Computed values

PdPtTeSe₃ (Pc) | r2SCAN | DOS near E_F (about ±0.4 eV) 0.274 states/eV per atom